HSE06 gives a (11-20) slab of rhombohedral Pb2SeTe [R-3m, rhombohedral] (t_film = 9.0 Å) an electron affinity of 3.60 eV.